DFT results

With r2SCAN, we obtain for ScRh₃Al₂ in No. 164 a formation energy per atom of -1.16 eV per atom.
Calculations on C₆H₆Br₂O₃ in No. 15 with r2SCAN+rVV10 yield a formation energy per atom of -0.39 eV per atom.
With r2SCAN, we obtain for MnInCrS4 in Imma a formation energy per atom of -0.98 eV per atom.
With r2SCAN, we obtain for Nb₂AuAl₃ in No. 194 a formation energy per atom of -0.52 eV per atom.